Relaxed structures from a DFT study of Ga on Al's site next to interstitial H in Al2O3 (R-3c)

They can include metastable forms and reference structures, such as a clean host or a free molecule. Learned potentials proposed many of the starting structures, and made any amorphous part.

A periodic cell (Al75GaHO114, charge +1), relaxed in HSE06:
191
Lattice="4.7596 10.9917 -4.3321 7.1393 -9.6178 -4.3321 -11.8989 -1.374 -4.3321" pbc="T T T"
Al 0.002 0.006 -11.074
Al -0.001 -2.746 -10.592
Al -2.384 1.38 -10.582
Al 2.381 1.367 -10.592
O -3.11 -5.382 -9.75
O -0.923 -4.126 -9.758
O -3.109 -2.86 -9.757
O 1.649 -2.858 -9.754
O -0.728 -1.257 -9.759
O 4.033 -1.258 -9.75
O -3.31 0.004 -9.752
O 1.458 -0.001 -9.751
O -0.727 1.269 -9.755
O -0.93 4.122 -9.753
O -3.11 5.391 -9.753
O 6.217 0.006 -9.748
O 4.032 1.266 -9.748
O 1.65 2.845 -9.748
O -3.116 2.867 -9.749
Al -4.763 -5.497 -8.916
Al 0.001 -5.494 -8.913
Al -2.38 -1.372 -8.925
Al 2.382 -1.374 -8.913
Al 7.131 -1.369 -8.901
Al -0.008 2.748 -8.911
Al -4.766 2.758 -8.907
Al 4.757 2.75 -8.903
Al -2.381 6.873 -8.908
Al -4.76 -8.244 -8.427
Al -2.381 -4.128 -8.437
Al 2.383 -4.12 -8.433
Al -4.766 0.009 -8.429
Al 0.008 0.009 -8.436
Al 4.757 0.006 -8.422
Al 9.517 0.008 -8.366
Al -2.386 4.128 -8.43
Al 2.373 4.076 -8.424
Al -4.76 8.248 -8.423
O -3.835 -9.616 -7.585
O -1.649 -8.358 -7.584
O -6.414 -8.349 -7.583
O -4.036 -6.759 -7.593
O 0.726 -6.756 -7.581
O -6.22 -5.492 -7.585
O -1.461 -5.496 -7.578
O 3.302 -5.49 -7.584
O -4.025 -4.23 -7.571
O 0.731 -4.238 -7.587
O 5.487 -4.228 -7.586
O -6.419 -2.635 -7.582
O -1.625 -2.648 -7.62
O 3.11 -2.632 -7.589
O 7.868 -2.631 -7.59
O -3.862 -1.394 -7.608
O 0.926 -1.369 -7.589
O 5.682 -1.37 -7.585
O 10.44 -1.372 -7.582
O -6.408 -0.109 -7.577
O -1.653 -0.072 -7.622
O 3.109 -0.107 -7.583
O 7.862 -0.108 -7.576
O -4.035 1.493 -7.583
O 0.729 1.491 -7.581
O 5.486 1.495 -7.583
O 10.244 1.497 -7.573
O 3.302 2.747 -7.575
O -6.221 2.753 -7.585
O -1.456 2.762 -7.586
O 8.056 2.759 -7.576
O -4.036 4.017 -7.589
O 0.73 4.012 -7.583
O 5.478 4.021 -7.582
O -6.419 5.613 -7.597
O -1.651 5.614 -7.589
O 3.096 5.634 -7.597
O -3.836 6.874 -7.586
O 0.951 6.868 -7.573
O -6.414 8.136 -7.588
O -1.648 8.135 -7.58
O -4.029 9.731 -7.581
Al -2.385 -6.885 -6.755
Al -4.784 -2.755 -6.754
Al 0.014 -2.752 -6.777
Al -7.148 -6.868 -6.742
Al 2.38 -6.858 -6.739
Al 4.76 -2.744 -6.745
Al 9.516 -2.748 -6.742
Al -7.138 1.379 -6.739
Al -2.384 1.403 -6.748
Al 2.378 1.373 -6.734
Al 7.132 1.384 -6.738
Al -4.764 5.501 -6.747
Al -0.017 5.484 -6.738
Al 4.756 5.508 -6.744
Al -2.384 9.618 -6.736
Al -4.784 -5.507 -6.279
Al 0.002 -5.503 -6.267
Al 4.761 -5.493 -6.263
Al -7.134 -1.366 -6.257
Al 2.391 -1.365 -6.269
Al 7.135 -1.368 -6.256
Ga -2.372 -1.346 -6.259
Al -9.52 2.748 -6.256
Al 0.001 2.748 -6.259
Al -4.762 2.755 -6.26
Al 4.757 2.757 -6.255
Al -2.383 6.874 -6.259
Al 7.138 6.881 -6.258
Al 2.352 -9.597 -6.249
Al 2.321 6.838 -6.214
O 4.002 6.799 -5.464
O 4.005 -9.702 -5.381
O 1.641 -8.119 -5.412
O 6.407 -8.126 -5.413
O -0.933 -6.865 -5.41
O 3.833 -6.86 -5.414
O -3.137 -5.664 -5.439
O 1.648 -5.603 -5.417
O 6.409 -5.605 -5.421
O -5.475 -4.008 -5.414
O -0.735 -4.007 -5.41
O 4.039 -4.008 -5.42
O 1.482 -2.76 -5.434
O -8.055 -2.742 -5.416
O 6.219 -2.744 -5.416
O -10.241 -1.48 -5.415
O -5.461 -1.493 -5.414
O -0.662 -1.48 -5.407
O 4.033 -1.483 -5.419
O -7.862 0.114 -5.413
O 1.66 0.116 -5.415
O 6.404 0.119 -5.419
O -3.132 0.165 -5.399
O -10.441 1.375 -5.417
O -5.686 1.382 -5.413
O -0.926 1.376 -5.417
O 3.839 1.383 -5.413
O -7.871 2.639 -5.417
O 1.65 2.637 -5.414
O 6.404 2.646 -5.415
O -3.109 2.653 -5.419
O -5.49 4.239 -5.422
O -0.732 4.236 -5.419
O 4.02 4.254 -5.424
O -3.303 5.502 -5.421
O 1.443 5.48 -5.407
O 6.201 5.512 -5.42
O -0.724 6.762 -5.424
O 1.657 8.37 -5.419
O 6.408 8.365 -5.42
O 3.829 9.643 -5.405
O -3.257 -2.792 -5.336
Al 4.758 -8.218 -4.557
Al -2.39 -4.277 -4.636
Al 2.404 -4.135 -4.58
Al -9.516 0.004 -4.573
Al -4.77 0.014 -4.563
Al 0.017 0.03 -4.564
Al 4.758 0.005 -4.576
Al -2.382 4.132 -4.578
Al 2.378 4.115 -4.564
Al 4.758 8.256 -4.575
Al 2.371 -6.867 -4.09
Al -4.766 -2.751 -4.075
Al 0.106 -2.727 -4.144
Al 4.757 -2.743 -4.099
H -2.185 -2.343 -4.059
Al -7.141 1.379 -4.095
Al -2.384 1.395 -4.089
Al 2.389 1.379 -4.09
Al -0.005 5.496 -4.087
Al 4.756 5.497 -4.093
O 3.1 -5.378 -3.251
O 0.914 -4.108 -3.257
O 3.107 -2.857 -3.254
O -1.644 -2.702 -3.315
O -6.214 -0.001 -3.25
O -1.651 2.869 -3.251
O 3.106 5.392 -3.26
O -4.006 -1.259 -3.238
O 0.743 -1.251 -3.247
O -1.463 0.018 -3.238
O 3.307 0.007 -3.249
O -4.035 1.269 -3.237
O 0.732 1.269 -3.249
O 3.111 2.866 -3.25
O 0.923 4.125 -3.247
Al 2.393 -1.365 -2.403
Al -0.001 2.756 -2.406
Al -2.405 -1.255 -2.28
Al 0.017 0.017 -1.92

A periodic cell (Al75GaHO114, net moment 1 μB), relaxed in HSE06:
191
Lattice="4.7596 10.9917 -4.3321 7.1393 -9.6178 -4.3321 -11.8989 -1.374 -4.3321" pbc="T T T"
Al 0 0 -11.073
Al 0 -2.747 -10.59
Al -2.379 1.373 -10.59
Al 2.38 1.373 -10.59
O -0.92 -4.127 -9.755
O -3.106 -2.862 -9.753
O -0.727 -1.259 -9.753
O -3.304 -0.001 -9.753
O -0.724 1.266 -9.755
O -3.109 -5.386 -9.75
O 1.652 -2.859 -9.75
O 4.031 -1.261 -9.749
O 1.46 0 -9.75
O 6.214 0.002 -9.745
O 4.03 1.263 -9.748
O -3.108 2.859 -9.75
O 1.651 2.854 -9.746
O -0.925 4.12 -9.749
O -3.114 5.38 -9.748
Al -4.76 -5.498 -8.907
Al 0.001 -5.494 -8.907
Al -2.379 -1.374 -8.902
Al 2.383 -1.374 -8.907
Al 7.138 -1.374 -8.905
Al -4.76 2.75 -8.907
Al -0.001 2.748 -8.907
Al 4.759 2.747 -8.904
Al -2.393 6.865 -8.907
Al -4.759 -8.245 -8.423
Al -2.38 -4.128 -8.431
Al 2.384 -4.121 -8.426
Al -4.764 0.004 -8.431
Al 0.007 0.002 -8.431
Al 4.761 0 -8.423
Al 9.52 0 -8.417
Al -2.381 4.125 -8.427
Al 2.378 4.108 -8.423
Al -4.761 8.246 -8.423
O -3.836 -9.619 -7.583
O -6.411 -8.357 -7.583
O -1.655 -8.355 -7.581
O -4.032 -6.762 -7.581
O 0.727 -6.756 -7.58
O -6.219 -5.5 -7.585
O -1.458 -5.497 -7.581
O 3.304 -5.493 -7.58
O -4.036 -4.244 -7.591
O 0.735 -4.239 -7.584
O 5.491 -4.231 -7.584
O -1.624 -2.651 -7.612
O -6.418 -2.638 -7.584
O 3.114 -2.636 -7.585
O 7.87 -2.636 -7.584
O -3.863 -1.39 -7.612
O 0.935 -1.374 -7.591
O 5.684 -1.374 -7.583
O 10.443 -1.374 -7.583
O -6.411 -0.11 -7.581
O -1.651 -0.081 -7.612
O 3.113 -0.112 -7.581
O 7.868 -0.112 -7.583
O -4.036 1.496 -7.591
O 0.731 1.485 -7.581
O 5.489 1.487 -7.583
O 10.248 1.486 -7.583
O 3.304 2.744 -7.581
O 8.062 2.747 -7.584
O -6.219 2.751 -7.581
O -1.455 2.755 -7.584
O -4.033 4.014 -7.585
O 0.729 4.007 -7.58
O 5.488 4.009 -7.581
O -6.41 5.609 -7.583
O -1.654 5.607 -7.58
O 3.108 5.595 -7.581
O -3.84 6.871 -7.584
O 0.923 6.863 -7.574
O -6.411 8.132 -7.584
O -1.659 8.13 -7.581
O -4.031 9.731 -7.581
Al -4.774 -2.762 -6.752
Al 0.021 -2.754 -6.752
Al -2.384 1.394 -6.752
Al -7.14 -6.873 -6.741
Al -2.382 -6.871 -6.738
Al 2.378 -6.865 -6.737
Al 4.763 -2.748 -6.741
Al 9.52 -2.748 -6.741
Al -7.138 1.377 -6.738
Al 2.383 1.372 -6.738
Al 7.14 1.373 -6.741
Al -4.761 5.498 -6.741
Al -0.002 5.492 -6.737
Al 4.761 5.492 -6.738
Al -2.383 9.619 -6.738
Al -4.764 -5.5 -6.259
Al -0.001 -5.498 -6.258
Al 4.762 -5.497 -6.259
Al -7.139 -1.372 -6.258
Al 2.386 -1.376 -6.259
Al 7.141 -1.374 -6.258
Al -9.519 2.749 -6.258
Al 0.003 2.747 -6.258
Al 4.762 2.748 -6.258
Al -4.76 2.754 -6.259
Al -2.379 6.872 -6.259
Al 7.138 6.868 -6.259
Al 2.375 -9.614 -6.25
Ga -2.379 -1.374 -6.207
Al 2.38 6.863 -6.25
O 4.031 -9.731 -5.415
O 1.649 -8.131 -5.412
O 6.415 -8.129 -5.412
O -0.923 -6.872 -5.415
O 3.838 -6.87 -5.416
O -3.112 -5.625 -5.414
O 1.651 -5.611 -5.416
O 6.413 -5.608 -5.417
O -5.514 -4.023 -5.419
O -0.728 -4.007 -5.416
O 4.038 -4.013 -5.416
O -3.355 -2.848 -5.429
O 1.482 -2.765 -5.419
O -8.064 -2.746 -5.416
O 6.218 -2.748 -5.418
O -10.245 -1.484 -5.412
O -5.485 -1.487 -5.416
O -0.615 -1.482 -5.429
O 4.034 -1.487 -5.417
O -7.869 0.114 -5.415
O 1.668 0.117 -5.414
O 6.406 0.113 -5.423
O -3.168 0.208 -5.429
O -10.44 1.375 -5.416
O -5.694 1.385 -5.414
O -0.925 1.372 -5.416
O 3.843 1.376 -5.414
O -7.872 2.639 -5.414
O 1.654 2.636 -5.415
O 6.41 2.637 -5.418
O -3.106 2.666 -5.419
O -5.488 4.237 -5.417
O -0.725 4.235 -5.416
O 4.032 4.232 -5.416
O -3.302 5.503 -5.416
O 1.459 5.493 -5.412
O 6.216 5.495 -5.417
O -0.728 6.758 -5.416
O 4.032 6.754 -5.412
O 1.653 8.355 -5.415
O 6.411 8.355 -5.416
O 3.837 9.619 -5.415
Al 4.761 -8.243 -4.573
Al -2.375 -4.156 -4.563
Al 2.391 -4.131 -4.575
Al -9.519 0.001 -4.572
Al -4.79 0.013 -4.563
Al 0.028 0.021 -4.563
Al 4.761 -0.002 -4.575
Al -2.376 4.136 -4.575
Al 2.382 4.122 -4.572
Al 4.761 8.242 -4.573
H -2.379 -1.374 -4.345
Al 2.379 -6.873 -4.091
Al -4.776 -2.766 -4.092
Al 0.025 -2.754 -4.092
Al 4.759 -2.751 -4.094
Al -7.149 1.383 -4.091
Al -2.386 1.398 -4.092
Al 2.393 1.379 -4.091
Al 0.004 5.497 -4.091
Al 4.76 5.496 -4.091
O 3.11 -5.388 -3.252
O 3.108 5.384 -3.251
O 0.928 -4.128 -3.249
O -1.628 -2.886 -3.231
O 3.111 -2.863 -3.248
O -4.065 -1.268 -3.231
O 0.736 -1.259 -3.241
O -6.227 0.007 -3.249
O -1.445 0.033 -3.231
O 3.306 0.001 -3.248
O -4.036 1.266 -3.241
O 0.741 1.268 -3.249
O -1.648 2.868 -3.249
O 3.112 2.863 -3.249
O 0.924 4.122 -3.249
Al -2.379 -1.374 -2.39
Al 2.385 -1.375 -2.405
Al 0.003 2.75 -2.405
Al 0.007 0.003 -1.917

A periodic cell (Al75GaHO114, charge -1), relaxed in HSE06:
191
Lattice="4.7596 10.9917 -4.3321 7.1393 -9.6178 -4.3321 -11.8989 -1.374 -4.3321" pbc="T T T"
Al -0.012 -0.003 -11.069
Al -0.01 -2.737 -10.59
Al -2.384 1.36 -10.59
Al 2.373 1.369 -10.591
O -3.108 -5.384 -9.751
O -0.92 -4.123 -9.757
O 1.649 -2.857 -9.752
O 4.026 -1.26 -9.751
O 1.457 0 -9.751
O -0.729 1.264 -9.757
O -3.109 2.856 -9.752
O -3.104 -2.858 -9.739
O -0.733 -1.26 -9.739
O -3.302 -0.005 -9.739
O 6.199 0.005 -9.736
O 4.024 1.263 -9.747
O 1.647 2.845 -9.743
O -0.928 4.117 -9.748
O -3.123 5.372 -9.746
Al -4.758 -5.498 -8.907
Al -0.001 -5.487 -8.906
Al 2.38 -1.372 -8.907
Al 7.145 -1.369 -8.912
Al -4.762 2.747 -8.907
Al -0.007 2.742 -8.906
Al 4.759 2.743 -8.905
Al -2.41 6.86 -8.906
Al -2.38 -1.374 -8.808
Al 9.519 0 -8.493
Al -4.763 -8.246 -8.422
Al -2.382 -4.118 -8.421
Al 2.383 -4.117 -8.424
Al -4.754 0 -8.421
Al -0.003 -0.005 -8.421
Al 4.763 -0.002 -8.422
Al -2.386 4.122 -8.424
Al 2.374 4.095 -8.423
Al -4.769 8.249 -8.423
O -3.839 -9.62 -7.581
O -6.413 -8.36 -7.582
O -1.663 -8.353 -7.582
O -4.036 -6.768 -7.58
O 0.724 -6.75 -7.579
O -6.224 -5.509 -7.587
O -1.461 -5.498 -7.58
O 3.303 -5.485 -7.574
O -4.05 -4.258 -7.604
O 0.733 -4.236 -7.587
O 5.496 -4.225 -7.585
O -1.632 -2.66 -7.585
O -6.415 -2.639 -7.587
O 3.123 -2.637 -7.587
O 7.873 -2.634 -7.581
O -3.867 -1.379 -7.585
O 0.953 -1.378 -7.604
O 5.687 -1.374 -7.583
O 10.439 -1.37 -7.595
O -6.41 -0.107 -7.58
O -1.64 -0.084 -7.585
O 3.119 -0.112 -7.58
O 7.873 -0.112 -7.595
O -4.042 1.514 -7.604
O 0.733 1.483 -7.58
O 5.492 1.485 -7.581
O 10.245 1.481 -7.595
O 3.306 2.736 -7.582
O 8.061 2.742 -7.581
O -6.222 2.757 -7.58
O -1.458 2.753 -7.587
O -4.038 4.022 -7.587
O 0.724 4.002 -7.579
O 5.488 4.005 -7.581
O -6.413 5.612 -7.582
O -1.661 5.603 -7.574
O 3.104 5.565 -7.58
O -3.848 6.871 -7.585
O 0.917 6.854 -7.57
O -6.415 8.135 -7.581
O -1.672 8.125 -7.581
O -4.035 9.732 -7.581
Al -4.76 -2.761 -6.762
Al 0.011 -2.743 -6.762
Al -2.39 1.381 -6.762
Al -7.141 -6.88 -6.739
Al -2.388 -6.871 -6.736
Al 2.378 -6.865 -6.735
Al 4.769 -2.744 -6.739
Al 9.523 -2.736 -6.737
Al -7.136 1.382 -6.736
Al 2.385 1.367 -6.736
Al 7.148 1.364 -6.737
Al -4.768 5.502 -6.739
Al -0.003 5.491 -6.735
Al 4.756 5.489 -6.739
Al -2.383 9.624 -6.739
Al -4.771 -5.497 -6.256
Al -0.003 -5.496 -6.259
Al 4.766 -5.498 -6.26
Al -7.137 -1.372 -6.259
Al 2.386 -1.384 -6.256
Al 7.154 -1.371 -6.258
Al 0.001 2.745 -6.259
Al 4.767 2.745 -6.259
Al -9.52 2.756 -6.259
Al -4.754 2.758 -6.256
Al -2.381 6.876 -6.26
Al 7.134 6.865 -6.26
Al 2.379 -9.622 -6.245
Al 2.384 6.87 -6.245
Ga -2.38 -1.374 -5.936
O -3.415 -2.952 -5.458
O -0.496 -1.481 -5.458
O -3.229 0.311 -5.458
O 4.034 -9.723 -5.437
O 1.648 -8.134 -5.409
O 6.424 -8.119 -5.404
O -0.922 -6.878 -5.419
O 3.84 -6.87 -5.414
O -3.116 -5.645 -5.413
O 1.652 -5.619 -5.415
O 6.415 -5.606 -5.419
O -5.555 -4.041 -5.422
O -0.725 -4.013 -5.415
O 4.048 -4.017 -5.414
O 1.517 -2.791 -5.422
O -8.071 -2.743 -5.415
O 6.221 -2.747 -5.42
O -10.248 -1.483 -5.409
O -5.492 -1.488 -5.415
O 4.038 -1.489 -5.416
O -7.875 0.116 -5.419
O 1.687 0.123 -5.413
O 6.409 0.11 -5.425
O -10.437 1.38 -5.415
O -5.71 1.399 -5.413
O -0.922 1.378 -5.415
O 3.851 1.378 -5.411
O -7.878 2.646 -5.411
O 1.658 2.64 -5.419
O 6.411 2.635 -5.419
O -3.101 2.709 -5.422
O -5.49 4.241 -5.416
O -0.72 4.239 -5.415
O 4.034 4.227 -5.415
O -3.305 5.514 -5.414
O 1.461 5.494 -5.409
O 6.217 5.49 -5.418
O 4.036 6.74 -5.404
O -0.73 6.76 -5.414
O 1.643 8.355 -5.437
O 6.41 8.353 -5.414
O 3.842 9.611 -5.437
Al 4.762 -8.251 -4.58
Al -2.377 -4.172 -4.558
Al 2.403 -4.143 -4.574
Al -9.523 0.003 -4.573
Al -4.804 0.022 -4.558
Al 0.042 0.027 -4.558
Al 4.768 -0.004 -4.574
Al 2.384 4.123 -4.573
Al -2.373 4.152 -4.574
Al 4.752 8.245 -4.58
H -2.38 -1.374 -4.354
Al 2.38 -6.881 -4.091
Al -4.79 -2.78 -4.106
Al 0.043 -2.759 -4.106
Al 4.763 -2.753 -4.092
Al -7.159 1.392 -4.091
Al -2.392 1.416 -4.106
Al 2.406 1.382 -4.091
Al 0.01 5.501 -4.091
Al 4.759 5.499 -4.09
O 3.113 -5.395 -3.253
O 0.939 -4.138 -3.249
O -1.587 -2.961 -3.211
O 3.118 -2.866 -3.242
O -4.15 -1.267 -3.211
O 0.745 -1.259 -3.238
O -6.251 0.025 -3.248
O 3.311 0 -3.247
O -1.402 0.106 -3.211
O -4.041 1.274 -3.238
O 0.768 1.279 -3.248
O -1.646 2.881 -3.249
O 3.117 2.868 -3.25
O 0.926 4.124 -3.249
O 3.108 5.387 -3.249
Al -2.38 -1.374 -2.602
Al 2.385 -1.375 -2.403
Al 0.007 2.748 -2.407
Al -0.003 0.003 -1.913

A periodic cell (Al75GaHO114, charge -2, net moment 1 μB), relaxed in HSE06:
191
Lattice="4.7596 10.9917 -4.3321 7.1393 -9.6178 -4.3321 -11.8989 -1.374 -4.3321" pbc="T T T"
Al -0.01 -0.004 -11.089
Al -0.021 -2.74 -10.583
Al -2.377 1.351 -10.583
Al 2.376 1.371 -10.597
O -3.117 -5.401 -9.759
O -0.904 -4.187 -9.842
O -3.096 -2.884 -9.796
O -0.714 -1.24 -9.796
O -3.329 0.001 -9.796
O 1.476 0.001 -9.759
O -0.682 1.31 -9.842
O 4.025 1.266 -9.752
O 1.643 -2.858 -9.749
O 4.024 -1.257 -9.749
O 6.201 0.006 -9.742
O 1.657 2.847 -9.749
O -3.106 2.851 -9.749
O -0.929 4.124 -9.748
O -3.129 5.361 -9.74
Al -4.757 -5.495 -8.899
Al 0.001 -5.488 -8.917
Al 2.377 -1.373 -8.899
Al 7.138 -1.375 -8.908
Al -4.759 2.745 -8.899
Al -0.008 2.744 -8.917
Al 4.755 2.749 -8.908
Al -2.421 6.848 -8.904
Al -2.38 -1.374 -8.734
Al -2.376 -4.138 -8.474
Al -4.775 0.005 -8.474
Al 0.012 0.01 -8.474
Al 9.519 0 -8.46
Al -4.76 -8.245 -8.42
Al 2.37 -4.114 -8.413
Al 4.761 0 -8.42
Al -2.382 4.109 -8.413
Al 2.37 4.088 -8.428
Al -4.764 8.25 -8.421
O -1.516 -2.755 -7.814
O -4.007 -1.433 -7.814
O -1.616 0.064 -7.814
O -3.824 -9.623 -7.601
O -6.417 -8.352 -7.597
O -1.659 -8.353 -7.585
O -4.036 -6.769 -7.58
O 0.724 -6.75 -7.581
O -6.221 -5.507 -7.586
O -1.462 -5.515 -7.597
O 3.302 -5.475 -7.562
O -4.033 -4.256 -7.592
O 0.734 -4.239 -7.579
O 5.495 -4.223 -7.582
O -6.417 -2.638 -7.578
O 3.12 -2.634 -7.586
O 7.869 -2.641 -7.6
O 0.943 -1.365 -7.592
O 5.682 -1.382 -7.597
O 10.445 -1.374 -7.615
O -6.424 -0.099 -7.597
O 3.12 -0.112 -7.58
O 7.866 -0.116 -7.615
O -4.049 1.498 -7.592
O 0.747 1.491 -7.597
O 5.486 1.499 -7.601
O 10.246 1.488 -7.615
O 3.304 2.739 -7.585
O 8.058 2.749 -7.6
O -6.223 2.757 -7.58
O -1.456 2.754 -7.579
O -4.038 4.018 -7.586
O 0.723 4.001 -7.581
O 5.484 4.012 -7.582
O -6.404 5.611 -7.597
O -1.67 5.596 -7.562
O 3.105 5.565 -7.579
O -3.85 6.869 -7.582
O -6.407 8.134 -7.6
O -1.679 8.125 -7.571
O -4.026 9.731 -7.582
O 0.911 6.832 -7.522
Al -4.687 -2.702 -6.779
Al -0.077 -2.709 -6.78
Al 9.521 -2.738 -6.757
Al -2.375 1.287 -6.78
Al 7.148 1.366 -6.757
Al -7.135 -6.882 -6.734
Al -2.387 -6.869 -6.74
Al 2.368 -6.849 -6.723
Al 4.768 -2.739 -6.734
H -2.38 -1.375 -6.681
Al -7.134 1.379 -6.74
Al 2.382 1.366 -6.74
Al -4.772 5.497 -6.734
Al -0.012 5.475 -6.723
Al 4.756 5.488 -6.733
Al -2.385 9.624 -6.733
Al -4.775 -5.474 -6.25
Al -0.006 -5.475 -6.272
Al 4.769 -5.495 -6.256
Al -7.118 -1.38 -6.272
Al 2.368 -1.399 -6.25
Al 7.157 -1.361 -6.251
Al -4.733 2.749 -6.25
Al -0.015 2.732 -6.272
Al 4.764 2.746 -6.265
Al -9.52 2.752 -6.265
Al -2.386 6.876 -6.256
Al 7.136 6.861 -6.256
Al 2.377 -9.607 -6.241
Al 2.372 6.861 -6.241
O 6.346 0.127 -5.51
O 4.034 -9.727 -5.431
O 1.641 -8.128 -5.402
O 6.425 -8.122 -5.41
O -0.92 -6.87 -5.421
O 3.84 -6.861 -5.411
O -3.117 -5.657 -5.408
O 1.649 -5.617 -5.409
O 6.419 -5.605 -5.417
O -5.584 -4.055 -5.406
O -0.741 -4.005 -5.42
O 4.06 -4.018 -5.408
O 1.544 -2.809 -5.406
O -8.068 -2.742 -5.409
O 6.223 -2.742 -5.417
O -10.239 -1.479 -5.402
O -5.477 -1.478 -5.42
O 4.032 -1.493 -5.416
O -7.869 0.109 -5.421
O 1.698 0.128 -5.408
O -10.434 1.376 -5.42
O -5.72 1.406 -5.408
O -0.921 1.36 -5.42
O 3.845 1.384 -5.417
O -7.881 2.637 -5.417
O 1.649 2.637 -5.421
O -3.099 2.741 -5.406
O 6.4 2.651 -5.427
O -5.483 4.238 -5.416
O -0.72 4.235 -5.409
O 4.03 4.225 -5.42
O -3.311 5.524 -5.408
O 1.459 5.484 -5.402
O 6.216 5.487 -5.417
O 4.033 6.74 -5.41
O -0.738 6.755 -5.411
O 6.418 8.348 -5.411
O 1.647 8.357 -5.431
O 3.838 9.613 -5.431
O -3.467 -3.014 -5.347
O -0.416 -1.497 -5.347
O -3.256 0.388 -5.347
Ga -2.38 -1.374 -5.241
Al 4.76 -8.243 -4.576
Al 2.419 -4.147 -4.572
Al -9.515 0.003 -4.576
Al 4.767 -0.006 -4.585
Al 2.381 4.116 -4.576
Al -2.378 4.168 -4.572
Al 4.761 8.242 -4.576
Al -2.376 -4.202 -4.544
Al -4.83 0.036 -4.544
Al 0.067 0.042 -4.544
Al 2.376 -6.878 -4.089
Al -4.809 -2.819 -4.089
Al 0.086 -2.756 -4.089
Al 4.772 -2.744 -4.081
Al -7.163 1.399 -4.096
Al 2.414 1.381 -4.096
Al -2.416 1.451 -4.089
Al 0.009 5.496 -4.089
Al 4.759 5.496 -4.088
O 3.115 2.865 -3.253
O 3.098 5.375 -3.269
O 3.115 -5.396 -3.25
O 0.942 -4.143 -3.238
O -1.595 -2.937 -3.212
O 3.127 -2.871 -3.23
O -4.126 -1.273 -3.212
O 0.767 -1.254 -3.19
O -6.252 0.024 -3.247
O 3.312 -0.001 -3.248
O -1.419 0.087 -3.212
O -4.058 1.291 -3.19
O 0.767 1.28 -3.247
O -1.643 2.887 -3.238
O 0.922 4.117 -3.249
Al -2.38 -1.374 -2.49
Al 2.404 -1.375 -2.391
Al 0.008 2.748 -2.401
Al 0.011 -0.003 -1.909
